## NaAgI6 in P-1, #2, biaxial ε_∥ = +0.75%, (001) plane
r2SCAN results
remark: doubtful
m_h* (harmonic average over directions): 0.978 m0

## 8H-ZnS in P63mc, -2.4% biaxial strain in the (11-20) plane
LDA results
m_h* (harmonic average over directions): 0.387 m0
lab value: unstrained ZnS (phase not stated): hole mass = 0.58 m_e

## Ba3SrNb2O9 in P-3m1, #164, [0001], [11-20] shear strain component = +2.25%
r2SCAN results
remark: doubtful
m_h* (harmonic average over directions): 1.905 m0

## C4H6N2S2Pb in Pmmn, #59
r2SCAN+D3(BJ) results
m_h* (harmonic average over directions): 1.223 m0

## CaHfNb2O8 in I-4m2, #119
rSCAN results
m_h* (harmonic average over directions): 1.597 m0

## Ca4P2BrI in R-3m, #166
r2SCAN+rVV10 results
m_h* (harmonic average over directions): 0.733 m0

## Al4InP2Sb3 in Imm2, #44
vdW-DF2 results
m_h* (harmonic average over directions): 0.120 m0

## LuAlO3 (LuAP) in R3m, #160, in the BiAlO3 lattice
r2SCAN results
m_h* (harmonic average over directions): 1.045 m0
median of the energy distribution of optical transitions: 9.288 eV

## PbZnS2O8 in P-3, #147
r2SCAN results
m_h* (harmonic average over directions): 2.350 m0

## Li2O (lithium oxide) in Pnma, #62, -1.5% [001] uniaxial strain
mBJ results
m_h* (harmonic average over directions): 1.905 m0

## GaSF in P3m1, #156
rVV10 results
m_h* (harmonic average over directions): 1.751 m0

## BaSr2MgTe4 in P-1, #2
r2SCAN results
m_h* (harmonic average over directions): 0.388 m0
total energy minus that of the P2/m configuration in which 46% of pairs are unlike: -20.11 meV/atom

## Li2CdSiS2Se2 in Fmm2
OFR2 results
remark: doubtful
m_h* (harmonic average over directions): 1.042 m0

## RbTe in Pbam, #55, +2.4% strain along [100], no Poisson relaxation
LDA results
m_h* (harmonic average over directions): 0.564 m0
strain energy E_s: 1.705 meV/atom
σ_uniaxial (tensile > 0): 0.614 GPa

## Cs2SeS2 in Cmc21, -3% uniaxial strain along [001], other dimensions held
r2SCAN results
m_h* (harmonic average over directions): 3.033 m0
strain energy E_s: 2.534 meV/atom
σ_uniaxial (tensile > 0): -0.696 GPa

## InTaO4 (indium tantalate) in P1, #1
r2SCAN results
remark: doubtful
m_h* (harmonic average over directions): 6.668 m0

## Ba4SSe3 in Cmmm, #65
r2SCAN results
m_h* (harmonic average over directions): 0.552 m0
polycrystalline shear modulus in the Voigt-Reuss-Hill approximation: 23.61 GPa
isotropic Young's modulus in the Voigt–Reuss–Hill (VRH) scheme: 59.24 GPa
Poisson's ratio ν_H in the Hill approximation: 0.255
longitudinal wave speed c_L in a polycrystal: 3.886 km s⁻¹

## SnPS3 in R-3, #148
LDA results
m_h* (harmonic average over directions): 0.650 m0

## B5P2AsSb2 in Imm2, #44
PBEsol results
m_h* (harmonic average over directions): 0.239 m0
polycrystalline shear modulus in the Voigt-Reuss-Hill approximation: 114.0 GPa
isotropic Young's modulus in the Voigt–Reuss–Hill (VRH) scheme: 266.3 GPa
Poisson's ratio ν_H in the Hill approximation: 0.168
Vickers hardness (empirical model): 17.22 GPa

## AlGaS2 in Cm
HLE17 results
m_h* (harmonic average over directions): 0.876 m0

## Pb5SSe4 in I4/m, #87
mTASK results
m_h* (harmonic average over directions): 0.143 m0

## CaPbTe2 in P4/mmm, #123, in the CaSnTe2 lattice
r2SCAN results
m_h* (harmonic average over directions): 0.128 m0
polycrystalline shear modulus in the Voigt-Reuss-Hill approximation: 26.56 GPa
isotropic Young's modulus in the Voigt–Reuss–Hill (VRH) scheme: 67.28 GPa
elastic constant C11: 85.24 GPa
elastic constant C12: 49.84 GPa
elastic constant C13: 12.41 GPa

## BaCuBiS3 in P21/m, +0.75% uniaxial strain along [010]
PBEsol results
remark: doubtful
m_h* (harmonic average over directions): 1.467 m0

## ScGaF6 in R-3
HSE06 results
remark: doubtful
m_h* (harmonic average over directions): 3.480 m0

## NaFeAlH6 in P312, #149, biaxial ε_∥ = -0.75%, (0001) plane
HSE06 results
remark: doubtful
m_h* (harmonic average over directions): 7.044 m0

## FrLiHgTe2 in I-4m2, #119
SCAN results
m_h* (harmonic average over directions): 0.289 m0

## HfZrPdS6 in P1, #1, biaxial ε_∥ = +1%, (010) plane
WC results
m_h* (harmonic average over directions): 0.781 m0

## Bi2O2S (bismuth oxysulfide) in Pnnm, #58
PBEsol+D3 results
remark: doubtful
m_h* (harmonic average over directions): 0.719 m0

## C30H18 in P21/c, at 4 GPa
MS1 results
m_h* (harmonic average over directions): 0.893 m0

## SrCaPd2O6 in Amm2, #38, -0.8% [010] uniaxial strain
PBEsol results
m_h* (harmonic average over directions): 2.172 m0
strain energy E_s: 0.656 meV/atom
σ_uniaxial (tensile > 0): -2.166 GPa

## Cd2ZnS2Se in P3m1, #156
WC results
m_h* (harmonic average over directions): 0.235 m0

## Ti3Pt2NiSi3 in P3m1, +1% uniaxial strain along [11-20]
LAK results
m_h* (harmonic average over directions): 1.734 m0